Calculated properties

According to r²SCAN, interstitial W in cubic Sc2O3 [Ia-3] (remark: this charge state isn't settled) has a W–O nearest-neighbour bond length for charge +2 of 2.11 Å.